Relaxed structures from a DFT study of Sc on Cu's site at the 1/2⟨110⟩ 60° dislocation in Cu (Fm-3m)

They can include metastable forms and reference structures, such as a clean host or a free molecule. Learned potentials proposed many of the starting structures, and made any amorphous part.

The defect in the dipole's cell (Cu629Sc), relaxed in PBEsol with the first 426 atoms held:
630
Lattice="38.3183 0 -0.6299 1.134 24.7042 0.6525 0 0 7.559" pbc="T T T"
Cu 18.339 0.992 -0.262
Cu 37.302 9.267 -0.253
Cu 22.832 0.849 -0.23
Cu 27.319 0.823 -0.156
Cu 19.851 2.97 -0.183
Cu 34.447 11.239 -0.177
Cu 31.819 0.883 -0.057
Cu 24.316 2.868 -0.147
Cu 28.772 2.868 -0.083
Cu 25.798 4.902 -0.086
Cu 21.376 4.965 -0.121
Cu 16.905 5.121 -0.135
Cu 22.924 6.986 -0.073
Cu 27.272 6.958 -0.053
Cu 31.613 7.018 -0.056
Cu 18.603 7.118 -0.092
Cu 35.933 7.139 -0.117
Cu 33.022 9.123 -0.106
Cu 30.176 11.139 -0.064
Cu 31.607 13.244 -0.091
Cu 33.232 2.956 -0.027
Cu 37.722 3.107 0.033
Cu 30.205 4.933 -0.049
Cu 34.618 5.036 -0.019
Cu 24.434 9.028 -0.037
Cu 28.729 9.04 -0.048
Cu 20.152 9.137 -0.045
Cu 25.911 11.092 -0.016
Cu 21.645 11.161 -0.004
Cu 23.115 13.19 0.03
Cu 27.36 13.18 -0.005
Cu 28.777 15.287 0.007
Cu 30.151 17.4 0.036
Cu 24.568 15.238 0.063
Cu 20.353 15.375 0.083
Cu 25.974 17.339 0.115
Cu 21.868 17.389 0.132
Cu 24.024 19.441 0.17
Cu 28.649 19.459 0.201
Cu 1.882 7.311 0.271
Cu 25.514 21.459 0.269
Cu 22.476 23.546 0.329
Cu 30.078 21.494 0.379
Cu 26.986 23.493 0.387
Cu 31.522 23.528 0.525
Cu 0.779 5.183 0.729
Cu 3.948 3.23 0.837
Cu 20.588 0.906 1.011
Cu 16.083 1.089 0.986
Cu 11.574 1.232 0.953
Cu 8.514 3.272 1.002
Cu 5.376 5.264 1.049
Cu 25.073 0.823 1.06
Cu 22.087 2.905 1.091
Cu 26.544 2.857 1.143
Cu 17.604 3.058 1.067
Cu 13.071 3.241 1.051
Cu 19.151 5.034 1.129
Cu 14.624 5.216 1.125
Cu 9.965 5.306 1.124
Cu 38.073 7.225 1.056
Cu 35.164 9.186 1.094
Cu 33.741 13.292 1.095
Cu 29.57 0.842 1.157
Cu 34.068 0.947 1.237
Cu 31.001 2.902 1.207
Cu 23.59 4.921 1.154
Cu 28.002 4.907 1.194
Cu 32.408 4.977 1.225
Cu 20.756 7.04 1.176
Cu 25.098 6.959 1.198
Cu 29.444 6.98 1.209
Cu 33.777 7.071 1.185
Cu 16.478 7.215 1.163
Cu 8.213 7.37 1.197
Cu 12.332 7.409 1.169
Cu 26.582 9.021 1.222
Cu 22.288 9.067 1.22
Cu 30.876 9.075 1.191
Cu 18.027 9.23 1.212
Cu 13.807 9.441 1.219
Cu 28.043 11.108 1.226
Cu 32.311 11.181 1.15
Cu 29.481 13.21 1.22
Cu 30.89 15.311 1.211
Cu 32.265 17.403 1.168
Cu 35.471 3.026 1.258
Cu 36.843 5.107 1.274
Cu 23.778 11.107 1.253
Cu 19.519 11.247 1.256
Cu 15.279 11.455 1.26
Cu 25.239 13.164 1.277
Cu 20.992 13.262 1.296
Cu 16.753 13.47 1.3
Cu 22.46 15.28 1.336
Cu 26.672 15.254 1.301
Cu 18.243 15.485 1.344
Cu 4.005 7.338 1.35
Cu 23.921 17.324 1.386
Cu 28.05 17.378 1.352
Cu 19.789 17.499 1.393
Cu 15.524 17.684 1.382
Cu 26.353 19.438 1.435
Cu 21.692 19.502 1.432
Cu 17.148 19.687 1.429
Cu 30.935 19.482 1.532
Cu 23.237 21.484 1.509
Cu 18.7 21.659 1.49
Cu 14.21 21.822 1.469
Cu 15.713 23.815 1.548
Cu 27.796 21.473 1.567
Cu 24.729 23.501 1.611
Cu 20.22 23.628 1.573
Cu 32.362 21.517 1.75
Cu 29.252 23.505 1.707
Cu 33.785 23.576 1.852
Cu 1.669 3.186 1.986
Cu 13.827 1.177 2.232
Cu 6.231 3.251 2.2
Cu 3.078 5.236 2.17
Cu 22.832 0.849 2.29
Cu 18.339 0.992 2.257
Cu 19.851 2.97 2.336
Cu 15.343 3.156 2.32
Cu 10.794 3.279 2.294
Cu 37.302 9.267 2.267
Cu 34.447 11.239 2.343
Cu 27.319 0.823 2.363
Cu 24.316 2.868 2.373
Cu 28.772 2.868 2.437
Cu 25.798 4.902 2.434
Cu 21.376 4.965 2.399
Cu 16.905 5.121 2.384
Cu 7.662 5.286 2.365
Cu 12.299 5.29 2.387
Cu 22.924 6.986 2.447
Cu 18.603 7.118 2.427
Cu 35.933 7.139 2.403
Cu 14.389 7.326 2.424
Cu 10.282 7.41 2.438
Cu 33.022 9.123 2.414
Cu 31.607 13.244 2.429
Cu 33.018 15.344 2.383
Cu 31.819 0.883 2.463
Cu 33.232 2.956 2.492
Cu 30.205 4.933 2.47
Cu 34.618 5.036 2.501
Cu 27.272 6.958 2.466
Cu 31.613 7.018 2.463
Cu 6.117 7.343 2.503
Cu 24.434 9.028 2.483
Cu 28.729 9.04 2.472
Cu 20.152 9.137 2.475
Cu 15.915 9.339 2.473
Cu 11.7 9.499 2.49
Cu 25.911 11.092 2.504
Cu 30.176 11.139 2.456
Cu 21.645 11.161 2.515
Cu 17.398 11.351 2.517
Cu 13.156 11.537 2.525
Cu 23.115 13.19 2.549
Cu 27.36 13.18 2.514
Cu 28.777 15.287 2.526
Cu 37.722 3.107 2.552
Cu 18.872 13.364 2.558
Cu 14.627 13.561 2.56
Cu 24.568 15.238 2.583
Cu 20.353 15.375 2.603
Cu 16.121 15.583 2.602
Cu 25.974 17.339 2.635
Cu 30.151 17.4 2.555
Cu 21.868 17.389 2.652
Cu 17.672 17.601 2.65
Cu 24.025 19.441 2.689
Cu 28.649 19.459 2.72
Cu 19.401 19.596 2.692
Cu 14.919 19.76 2.68
Cu 16.449 21.751 2.742
Cu 1.882 7.311 2.79
Cu 25.514 21.459 2.788
Cu 20.964 21.561 2.758
Cu 22.476 23.546 2.849
Cu 17.964 23.725 2.821
Cu 13.468 23.881 2.791
Cu 30.078 21.494 2.898
Cu 26.986 23.493 2.907
Cu 31.522 23.528 3.045
Cu 0.779 5.183 3.249
Cu 3.948 3.23 3.357
Cu 20.588 0.906 3.531
Cu 16.083 1.089 3.505
Cu 11.574 1.232 3.472
Cu 8.514 3.272 3.521
Cu 25.073 0.823 3.579
Cu 22.087 2.905 3.61
Cu 17.604 3.058 3.587
Cu 13.071 3.241 3.571
Cu 19.151 5.034 3.649
Cu 14.624 5.216 3.644
Cu 5.376 5.264 3.569
Cu 9.965 5.306 3.644
Cu 38.073 7.225 3.576
Cu 35.164 9.186 3.614
Cu 33.741 13.292 3.615
Cu 29.57 0.842 3.676
Cu 26.544 2.857 3.662
Cu 31.001 2.902 3.727
Cu 23.59 4.921 3.674
Cu 28.002 4.907 3.713
Cu 32.408 4.977 3.744
Cu 20.756 7.04 3.696
Cu 25.098 6.959 3.718
Cu 29.444 6.98 3.729
Cu 33.777 7.071 3.705
Cu 16.478 7.215 3.683
Cu 8.213 7.37 3.717
Cu 12.332 7.409 3.689
Cu 26.582 9.021 3.741
Cu 22.288 9.067 3.739
Cu 30.876 9.075 3.711
Cu 18.027 9.23 3.732
Cu 13.807 9.441 3.739
Cu 28.043 11.108 3.746
Cu 32.311 11.181 3.669
Cu 29.481 13.21 3.74
Cu 30.89 15.311 3.731
Cu 32.265 17.403 3.688
Cu 34.068 0.947 3.757
Cu 35.471 3.026 3.777
Cu 36.843 5.107 3.793
Cu 23.778 11.107 3.772
Cu 19.519 11.247 3.776
Cu 15.279 11.455 3.779
Cu 25.239 13.164 3.796
Cu 20.992 13.262 3.816
Cu 16.753 13.47 3.819
Cu 26.672 15.254 3.821
Cu 4.005 7.338 3.87
Cu 22.46 15.28 3.855
Cu 18.243 15.485 3.864
Cu 23.921 17.324 3.905
Cu 28.05 17.378 3.872
Cu 19.789 17.499 3.913
Cu 15.524 17.684 3.902
Cu 17.148 19.687 3.948
Cu 26.353 19.438 3.955
Cu 21.692 19.502 3.951
Cu 23.237 21.484 4.028
Cu 18.7 21.659 4.01
Cu 14.21 21.822 3.989
Cu 30.935 19.482 4.052
Cu 27.796 21.473 4.087
Cu 24.729 23.501 4.13
Cu 20.22 23.628 4.093
Cu 15.713 23.815 4.068
Cu 29.252 23.505 4.226
Cu 32.362 21.517 4.27
Cu 33.785 23.576 4.372
Cu 1.669 3.186 4.505
Cu 6.231 3.251 4.719
Cu 3.078 5.236 4.69
Cu 22.832 0.849 4.81
Cu 18.339 0.992 4.777
Cu 13.827 1.177 4.751
Cu 15.343 3.156 4.84
Cu 10.794 3.279 4.814
Cu 37.302 9.267 4.786
Cu 27.319 0.823 4.883
Cu 24.316 2.868 4.892
Cu 19.851 2.97 4.856
Cu 21.376 4.965 4.919
Cu 16.905 5.121 4.904
Cu 7.662 5.286 4.885
Cu 12.299 5.29 4.907
Cu 18.603 7.118 4.947
Cu 35.933 7.139 4.922
Cu 14.389 7.326 4.943
Cu 33.022 9.123 4.934
Cu 34.447 11.239 4.862
Cu 31.607 13.244 4.948
Cu 33.018 15.344 4.902
Cu 31.819 0.883 4.982
Cu 28.772 2.868 4.956
Cu 33.232 2.956 5.012
Cu 25.798 4.902 4.953
Cu 30.205 4.933 4.99
Cu 34.618 5.036 5.02
Cu 22.924 6.986 4.966
Cu 27.272 6.958 4.986
Cu 31.613 7.018 4.983
Cu 6.117 7.343 5.022
Cu 10.282 7.41 4.958
Cu 24.434 9.028 5.003
Cu 28.729 9.04 4.992
Cu 20.152 9.137 4.994
Cu 15.915 9.339 4.992
Cu 11.7 9.499 5.01
Cu 25.911 11.092 5.023
Cu 30.176 11.139 4.975
Cu 21.645 11.161 5.035
Cu 17.398 11.351 5.037
Cu 13.156 11.537 5.045
Cu 27.36 13.18 5.034
Cu 28.777 15.287 5.046
Cu 37.722 3.107 5.072
Cu 23.115 13.19 5.069
Cu 18.872 13.364 5.078
Cu 14.627 13.561 5.08
Cu 24.568 15.238 5.102
Cu 20.353 15.375 5.122
Cu 16.121 15.583 5.122
Cu 30.151 17.4 5.075
Cu 25.974 17.339 5.155
Cu 21.868 17.389 5.172
Cu 17.672 17.601 5.17
Cu 24.024 19.441 5.209
Cu 28.649 19.459 5.24
Cu 19.401 19.596 5.211
Cu 14.919 19.76 5.199
Cu 1.882 7.311 5.31
Cu 25.514 21.459 5.308
Cu 20.964 21.561 5.278
Cu 16.449 21.751 5.262
Cu 17.964 23.725 5.341
Cu 13.468 23.881 5.311
Cu 30.078 21.494 5.418
Cu 22.476 23.546 5.368
Cu 26.986 23.493 5.427
Cu 31.522 23.528 5.564
Cu 0.779 5.183 5.768
Cu 3.948 3.23 5.877
Cu 16.083 1.089 6.025
Cu 11.574 1.232 5.992
Cu 8.514 3.272 6.041
Cu 25.073 0.823 6.099
Cu 20.588 0.906 6.05
Cu 22.087 2.905 6.13
Cu 17.604 3.058 6.107
Cu 13.071 3.241 6.09
Cu 5.376 5.264 6.088
Cu 38.073 7.225 6.096
Cu 35.164 9.186 6.133
Cu 33.741 13.292 6.134
Cu 29.57 0.842 6.196
Cu 26.544 2.857 6.182
Cu 31.001 2.902 6.247
Cu 23.59 4.921 6.194
Cu 28.002 4.907 6.233
Cu 19.151 5.034 6.168
Cu 14.624 5.216 6.164
Cu 9.965 5.306 6.164
Cu 20.756 7.04 6.215
Cu 25.098 6.959 6.237
Cu 29.444 6.98 6.249
Cu 33.777 7.071 6.224
Cu 16.478 7.215 6.202
Cu 8.213 7.37 6.236
Cu 12.332 7.409 6.209
Cu 30.876 9.075 6.231
Cu 32.311 11.181 6.189
Cu 32.265 17.403 6.207
Cu 34.068 0.947 6.277
Cu 35.471 3.026 6.297
Cu 32.408 4.977 6.264
Cu 36.843 5.107 6.313
Cu 26.582 9.021 6.261
Cu 22.288 9.067 6.259
Cu 18.027 9.23 6.251
Cu 13.807 9.441 6.258
Cu 23.778 11.107 6.292
Cu 28.043 11.108 6.265
Cu 19.519 11.247 6.296
Cu 15.279 11.455 6.299
Cu 25.239 13.164 6.316
Cu 29.481 13.21 6.259
Cu 20.992 13.262 6.335
Cu 16.753 13.47 6.339
Cu 26.672 15.254 6.34
Cu 30.89 15.311 6.251
Cu 4.005 7.338 6.389
Cu 22.46 15.28 6.375
Cu 18.243 15.485 6.384
Cu 23.921 17.324 6.425
Cu 28.05 17.378 6.392
Cu 19.789 17.499 6.433
Cu 15.524 17.684 6.422
Cu 26.353 19.438 6.475
Cu 21.692 19.502 6.471
Cu 17.148 19.687 6.468
Cu 23.237 21.484 6.548
Cu 18.7 21.659 6.53
Cu 14.21 21.822 6.509
Cu 30.935 19.482 6.572
Cu 27.796 21.473 6.606
Cu 24.729 23.501 6.65
Cu 20.22 23.628 6.614
Cu 15.713 23.815 6.588
Cu 29.252 23.505 6.746
Cu 32.362 21.517 6.789
Cu 33.785 23.576 6.892
Cu 1.669 3.186 7.025
Cu 6.231 3.251 7.239
Cu 3.078 5.236 7.209
Cu 13.827 1.177 7.271
Cu 10.794 3.279 7.334
Cu 15.343 3.156 7.359
Cu 7.662 5.286 7.405
Cu 12.299 5.29 7.426
Cu 33.018 15.344 7.422
Cu 6.117 7.343 7.542
Cu 14.389 7.326 7.463
Cu 10.282 7.41 7.478
Cu 15.915 9.339 7.512
Cu 11.7 9.499 7.53
Cu 17.398 11.351 7.556
Cu 13.156 11.537 7.565
Cu 18.872 13.364 7.599
Cu 14.627 13.561 7.599
Cu 16.121 15.583 7.641
Cu 17.672 17.601 7.689
Cu 19.401 19.596 7.732
Cu 14.919 19.76 7.72
Cu 20.964 21.561 7.798
Cu 16.449 21.751 7.781
Cu 13.468 23.881 7.83
Cu 17.964 23.725 7.86
Cu 36.318 1.029 0.006
Cu 33.235 19.515 0.436
Cu 34.635 21.573 0.591
Cu 36.041 23.652 0.636
Cu 2.517 1.185 0.719
Cu 37.763 19.654 0.667
Cu 39.138 21.739 0.677
Cu 36.506 17.537 0.843
Cu 7.055 1.241 0.867
Cu 38.006 13.444 0.908
Cu 36.581 11.314 0.997
Cu 35.15 15.405 1.005
Cu 9.597 9.491 1.249
Cu 5.381 9.426 1.328
Cu 6.795 11.521 1.326
Cu 11.033 11.574 1.276
Cu 8.234 13.633 1.326
Cu 12.498 13.623 1.303
Cu 5.43 15.596 1.32
Cu 9.702 15.718 1.336
Cu 13.99 15.657 1.337
Cu 2.426 17.687 1.325
Cu 6.922 17.769 1.307
Cu 3.849 19.842 1.296
Cu 2.226 23.822 1.325
Cu 2.533 11.454 1.441
Cu 3.966 13.545 1.39
Cu 1.093 15.565 1.446
Cu 11.202 17.779 1.36
Cu 8.313 19.846 1.364
Cu 12.711 19.813 1.406
Cu 5.295 21.869 1.354
Cu 9.762 21.887 1.42
Cu 6.733 23.912 1.412
Cu 1.119 9.35 1.524
Cu 11.23 23.916 1.505
Cu 0.256 1.113 1.929
Cu 35.52 19.577 1.856
Cu 36.894 21.655 1.904
Cu 38.294 23.738 1.926
Cu 38.638 17.618 2.028
Cu 4.785 1.222 2.053
Cu 9.324 1.254 2.181
Cu 38.71 11.386 2.163
Cu 37.28 15.49 2.158
Cu 34.385 17.446 2.241
Cu 35.874 13.361 2.263
Cu 36.318 1.029 2.526
Cu 7.493 9.455 2.539
Cu 4.667 11.488 2.634
Cu 8.914 11.562 2.555
Cu 6.105 13.578 2.61
Cu 10.364 13.647 2.569
Cu 7.543 15.712 2.6
Cu 11.849 15.704 2.593
Sc 4.678 17.733 2.604
Cu 13.365 17.743 2.631
Cu 9.043 17.788 2.61
Cu 1.676 19.718 2.581
Cu 10.509 19.841 2.648
Cu 6.14 19.886 2.609
Cu 3.055 21.824 2.588
Cu 7.555 21.914 2.649
Cu 4.48 23.883 2.623
Cu 3.255 9.401 2.669
Cu 1.811 13.486 2.718
Cu 3.219 15.562 2.654
Cu 11.985 21.869 2.71
Cu 8.997 23.936 2.726
Cu 33.235 19.515 2.956
Cu 34.635 21.572 3.11
Cu 2.517 1.185 3.238
Cu 37.763 19.654 3.182
Cu 39.138 21.739 3.192
Cu 36.041 23.651 3.155
Cu 7.056 1.241 3.388
Cu 38.007 13.444 3.43
Cu 36.506 17.537 3.361
Cu 36.581 11.313 3.518
Cu 35.15 15.406 3.524
Cu 5.381 9.425 3.849
Cu 9.597 9.491 3.768
Cu 6.795 11.521 3.845
Cu 11.033 11.573 3.795
Cu 8.234 13.633 3.841
Cu 12.498 13.623 3.822
Cu 9.702 15.718 3.85
Cu 2.226 23.823 3.844
Cu 3.964 13.544 3.918
Cu 5.424 15.598 3.91
Cu 13.99 15.657 3.857
Cu 2.434 17.684 3.917
Cu 6.922 17.768 3.904
Cu 11.202 17.779 3.879
Cu 3.851 19.844 3.887
Cu 8.312 19.847 3.891
Cu 12.711 19.813 3.926
Cu 5.297 21.87 3.878
Cu 9.76 21.889 3.944
Cu 6.736 23.912 3.935
Cu 1.119 9.349 4.045
Cu 2.532 11.453 3.964
Cu 1.096 15.564 3.97
Cu 11.229 23.916 4.026
Cu 0.254 1.119 4.445
Cu 35.52 19.576 4.376
Cu 36.891 21.656 4.422
Cu 38.293 23.74 4.445
Cu 4.785 1.221 4.572
Cu 38.622 17.621 4.563
Cu 9.318 1.248 4.701
Cu 38.716 11.396 4.683
Cu 37.283 15.492 4.679
Cu 35.876 13.362 4.783
Cu 34.379 17.446 4.756
Cu 36.318 1.031 5.046
Cu 7.495 9.45 5.056
Cu 8.915 11.561 5.073
Cu 6.113 13.561 5.143
Cu 10.367 13.645 5.087
Cu 7.568 15.691 5.125
Cu 11.851 15.703 5.111
Cu 13.371 17.743 5.148
Cu 9.061 17.784 5.145
Cu 1.649 19.734 5.104
Cu 6.077 19.805 5.119
Cu 3.043 21.838 5.122
Cu 4.48 23.879 5.144
Cu 3.255 9.402 5.189
Cu 4.667 11.491 5.155
Cu 1.829 13.519 5.238
Cu 3.259 15.637 5.164
Cu 4.672 17.729 5.169
Cu 10.505 19.84 5.168
Cu 7.52 21.873 5.17
Cu 11.982 21.868 5.23
Cu 8.981 23.919 5.246
Cu 33.234 19.515 5.476
Cu 34.634 21.573 5.629
Cu 37.754 19.657 5.704
Cu 39.131 21.744 5.713
Cu 36.04 23.652 5.675
Cu 2.518 1.183 5.758
Cu 7.054 1.238 5.907
Cu 38.011 13.446 5.948
Cu 36.486 17.538 5.881
Cu 36.582 11.313 6.037
Cu 35.15 15.406 6.044
Cu 9.597 9.49 6.288
Cu 11.034 11.573 6.315
Cu 12.498 13.623 6.342
Cu 5.381 9.426 6.368
Cu 6.802 11.502 6.364
Cu 3.966 13.569 6.434
Cu 8.241 13.626 6.363
Cu 5.417 15.65 6.395
Cu 9.711 15.713 6.371
Cu 13.991 15.658 6.377
Cu 2.479 17.691 6.401
Cu 6.865 17.758 6.385
Cu 11.223 17.778 6.398
Cu 3.863 19.791 6.371
Cu 8.289 19.834 6.407
Cu 12.71 19.813 6.445
Cu 5.29 21.848 6.396
Cu 2.217 23.839 6.364
Cu 2.533 11.461 6.482
Cu 1.111 15.573 6.488
Cu 9.751 21.882 6.462
Cu 6.731 23.904 6.453
Cu 11.226 23.913 6.545
Cu 1.119 9.351 6.564
Cu 35.518 19.578 6.897
Cu 36.892 21.657 6.944
Cu 0.254 1.118 6.971
Cu 38.293 23.739 6.966
Cu 4.784 1.221 7.091
Cu 38.615 17.621 7.052
Cu 9.318 1.248 7.22
Cu 38.716 11.397 7.202
Cu 37.281 15.492 7.196
Cu 35.874 13.361 7.301
Cu 34.381 17.446 7.283
Cu 7.495 9.448 7.581
Cu 8.915 11.561 7.595
Cu 6.116 13.561 7.632
Cu 10.367 13.645 7.61
Cu 7.57 15.692 7.632
Cu 11.85 15.704 7.633
Cu 4.669 17.727 7.601
Cu 9.062 17.783 7.633
Cu 1.648 19.734 7.612
Cu 3.042 21.838 7.611
Cu 3.255 9.402 7.708
Cu 4.667 11.492 7.671
Cu 3.26 15.639 7.701
Cu 13.371 17.744 7.673
Cu 6.077 19.805 7.658
Cu 10.507 19.839 7.685
Cu 7.52 21.873 7.687
Cu 11.984 21.868 7.749
Cu 4.479 23.879 7.662
Cu 1.83 13.52 7.756
Cu 8.981 23.919 7.765

The defect in the perfect supercell (Cu242Sc), relaxed in PBEsol with the first 39 atoms held:
243
Lattice="19.6389 0 1.2598 10.9105 18.5157 1.2598 0 0 7.559" pbc="T T T"
Cu 6.546 6.172 1.26
Cu 8.001 8.229 1.26
Cu 7.274 4.115 2.52
Cu 8.728 6.172 2.52
Cu 5.819 8.229 2.52
Cu 10.183 8.229 2.52
Cu 23.276 8.229 2.52
Cu 16.002 10.287 2.52
Cu 20.366 10.287 2.52
Cu 17.457 12.344 2.52
Cu 18.912 14.401 2.52
Cu 6.546 6.172 3.78
Cu 8.001 8.229 3.78
Cu 18.184 10.287 3.78
Cu 19.639 12.344 3.78
Cu 7.274 4.115 5.039
Cu 8.728 6.172 5.039
Cu 5.819 8.229 5.039
Cu 10.183 8.229 5.039
Cu 23.276 8.229 5.039
Cu 16.002 10.287 5.039
Cu 20.366 10.287 5.039
Cu 17.457 12.344 5.039
Cu 18.912 14.401 5.039
Cu 6.546 6.172 6.299
Cu 8.001 8.229 6.299
Cu 18.184 10.287 6.299
Cu 19.639 12.344 6.299
Cu 7.274 4.115 7.559
Cu 8.728 6.172 7.559
Cu 5.819 8.229 7.559
Cu 10.183 8.229 7.559
Cu 23.276 8.229 7.559
Cu 16.002 10.287 7.559
Cu 20.366 10.287 7.559
Cu 17.457 12.344 7.559
Cu 18.912 14.401 7.559
Cu 18.184 10.287 8.819
Cu 19.639 12.344 8.819
Cu 2.228 -0.002 1.275
Cu 6.554 0.001 1.255
Cu 10.898 0 1.26
Cu 15.199 0 1.296
Cu 3.649 2.06 1.26
Cu 8.003 2.059 1.26
Cu 12.359 2.06 1.257
Cu 16.704 2.129 1.296
Cu 5.095 4.115 1.26
Cu 9.455 4.115 1.259
Cu 13.816 4.119 1.257
Cu 10.909 6.172 1.26
Cu 15.27 6.185 1.259
Cu 12.365 8.227 1.259
Cu 9.456 10.28 1.26
Cu 13.82 10.29 1.259
Cu 10.915 12.332 1.26
Cu 12.369 14.397 1.259
Cu 10.987 18.514 1.297
Cu 4.398 -0.001 2.52
Cu 8.719 0 2.517
Cu 13.047 0.002 2.534
Cu 18.905 2.049 2.511
Cu 1.458 2.054 2.519
Cu 5.825 2.059 2.519
Cu 10.179 2.059 2.519
Cu 14.527 2.071 2.524
Cu 2.91 4.114 2.519
Cu 11.633 4.117 2.518
Cu 20.365 4.112 2.52
Cu 15.985 4.158 2.534
Cu 4.364 6.172 2.519
Cu 13.088 6.176 2.519
Cu 17.455 6.184 2.521
Cu 21.821 6.172 2.52
Cu 14.544 8.239 2.516
Cu 18.912 8.232 2.52
Cu 7.272 10.283 2.52
Cu 11.641 10.277 2.517
Cu 24.729 10.284 2.521
Cu 8.729 12.332 2.522
Cu 13.096 12.34 2.52
Cu 21.819 12.342 2.52
Cu 26.183 12.335 2.522
Cu 10.2 14.358 2.537
Cu 14.551 14.399 2.52
Cu 23.268 14.397 2.522
Cu 27.638 14.377 2.524
Cu 11.659 16.444 2.527
Cu 16.006 16.457 2.521
Cu 20.359 16.456 2.52
Cu 24.71 16.45 2.523
Cu 17.46 -0.001 2.563
Cu 29.119 16.385 2.56
Cu 6.556 0 3.783
Cu 10.877 0 3.78
Cu 15.25 0.009 3.778
Cu 3.647 2.06 3.779
Cu 8.002 2.058 3.779
Cu 12.352 2.063 3.778
Cu 16.712 2.077 3.779
Cu 5.095 4.115 3.779
Cu 9.454 4.116 3.78
Cu 13.809 4.125 3.778
Cu 18.181 4.115 3.779
Cu 10.909 6.172 3.779
Cu 15.262 6.203 3.779
Cu 19.639 6.172 3.78
Cu 12.364 8.229 3.779
Cu 16.729 8.237 3.78
Cu 21.094 8.229 3.78
Cu 9.456 10.279 3.78
Cu 13.82 10.287 3.78
Cu 22.548 10.287 3.78
Cu 10.922 12.313 3.78
Cu 15.276 12.344 3.78
Cu 24.003 12.345 3.78
Cu 12.376 14.391 3.781
Cu 16.732 14.4 3.78
Cu 21.091 14.4 3.781
Cu 25.46 14.405 3.78
Cu 13.833 16.453 3.781
Cu 18.184 16.457 3.78
Cu 22.538 16.456 3.78
Cu 26.918 16.467 3.773
Cu 10.935 18.507 3.781
Cu 0.075 0 5.004
Cu 4.377 0 5.039
Cu 8.721 -0.001 5.044
Cu 13.047 0.002 5.024
Cu 17.454 0.001 4.996
Cu 18.907 2.048 5.046
Cu 1.475 2.065 5.037
Cu 5.826 2.059 5.039
Cu 10.179 2.059 5.039
Cu 14.526 2.071 5.032
Cu 2.917 4.117 5.037
Cu 11.634 4.117 5.039
Cu 20.364 4.111 5.039
Cu 15.985 4.158 5.022
Cu 4.366 6.172 5.039
Cu 13.088 6.176 5.04
Cu 17.455 6.184 5.037
Cu 21.821 6.171 5.039
Cu 14.544 8.239 5.042
Cu 18.912 8.233 5.039
Cu 7.272 10.283 5.039
Cu 11.641 10.277 5.043
Cu 24.73 10.287 5.039
Cu 8.73 12.332 5.038
Cu 13.097 12.34 5.041
Cu 21.821 12.344 5.04
Cu 26.185 12.344 5.039
Cu 10.2 14.358 5.026
Cu 14.552 14.399 5.042
Cu 23.276 14.402 5.04
Cu 27.643 14.4 5.04
Cu 11.658 16.445 5.035
Cu 29.112 16.439 5.041
Cu 16.006 16.457 5.041
Cu 20.361 16.457 5.04
Cu 24.727 16.462 5.041
Cu 13.138 18.514 5.025
Cu 2.209 0.002 6.3
Cu 6.547 0 6.301
Cu 10.899 0 6.299
Cu 15.198 0.002 6.262
Cu 3.65 2.061 6.299
Cu 8.004 2.058 6.299
Cu 12.358 2.059 6.3
Cu 16.705 2.131 6.259
Cu 5.096 4.116 6.299
Cu 9.455 4.115 6.299
Cu 13.816 4.119 6.3
Cu 18.185 4.138 6.295
Cu 10.908 6.172 6.299
Cu 15.27 6.184 6.299
Cu 19.641 6.18 6.297
Cu 12.365 8.226 6.3
Cu 16.728 8.236 6.299
Cu 21.093 8.232 6.298
Cu 9.456 10.279 6.3
Cu 13.82 10.289 6.3
Cu 22.548 10.286 6.299
Cu 10.915 12.331 6.3
Cu 15.277 12.344 6.3
Cu 24.002 12.343 6.299
Cu 12.37 14.397 6.302
Cu 16.731 14.401 6.3
Cu 21.091 14.4 6.299
Cu 25.459 14.404 6.299
Cu 13.826 16.456 6.302
Cu 18.182 16.457 6.299
Cu 22.536 16.456 6.299
Cu 26.919 16.467 6.308
Cu 29.12 16.387 7.523
Cu 4.376 0 7.56
Cu 8.728 0 7.558
Sc 17.456 0 7.559
Cu 1.475 2.066 7.563
Cu 5.828 2.059 7.558
Cu 10.18 2.058 7.559
Cu 14.553 2.053 7.557
Cu 18.959 2.126 7.559
Cu 2.916 4.118 7.561
Cu 11.636 4.116 7.558
Cu 15.996 4.14 7.559
Cu 20.391 4.149 7.559
Cu 4.367 6.172 7.56
Cu 13.089 6.173 7.559
Cu 17.456 6.186 7.559
Cu 21.831 6.185 7.559
Cu 14.545 8.234 7.559
Cu 18.912 8.235 7.559
Cu 7.272 10.281 7.559
Cu 11.64 10.282 7.559
Cu 24.73 10.285 7.559
Cu 8.728 12.329 7.559
Cu 13.096 12.343 7.559
Cu 21.819 12.342 7.559
Cu 26.184 12.337 7.558
Cu 10.189 14.376 7.56
Cu 14.55 14.4 7.56
Cu 23.269 14.397 7.558
Cu 27.638 14.379 7.557
Cu 24.71 16.45 7.556
Cu 11.633 16.463 7.561
Cu 16.005 16.457 7.559
Cu 20.358 16.456 7.56
Cu 18.185 4.137 8.821
Cu 19.639 6.178 8.82
Cu 16.729 8.237 8.819
Cu 21.091 8.228 8.82
Cu 22.544 10.279 8.819
Cu 15.277 12.344 8.819
Cu 23.992 12.328 8.819
Cu 16.731 14.401 8.819
Cu 21.09 14.399 8.819
Cu 25.432 14.365 8.82
Cu 26.866 16.389 8.819
Cu 13.827 16.456 8.818
Cu 18.181 16.457 8.819
Cu 22.535 16.455 8.819
Cu 23.977 18.513 8.819
